Calculated properties

| formula | symmetry | method | result |
|---|---|---|---|
| Nb₄Zn₂C | Fd3̄m, #227 | r2SCAN | optical dielectric constant (real part, 633 nm) -1.0; dielectric loss factor ε″ at 633 nm wavelength 27 |
| KAuHfTe3 | P21/m | r2SCAN+rVV10 | VBM-referenced center of mass of the occupied Te 5s partial DOS -11.60 eV; Te 5p PDOS per atom integrated over occupied states 4.6; VBM-referenced center of mass of the occupied Te 5p partial DOS -3.03 eV |
| K₃CmAs₂S₈ | C2/c, #15 | r2SCAN+rVV10 | average atomic basin volume of potassium from Bader analysis 21.6 Å³; mean atomic basin volume of curium from Bader analysis 19.3 Å³; average atomic basin volume of arsenic from Bader analysis 13.9 Å³; average atomic basin volume of sulfur from Bader analysis 32.4 Å³ |
| Sc₆SbAs₂P₃ | C2/m, #12 | r2SCAN | modulus of rigidity 59.1 GPa; Young's modulus 146 GPa; Poisson's ratio 0.24; crystal density 4.30 g/cm³; bulk modulus of elasticity 92.3 GPa; universal anisotropic index 0.44 |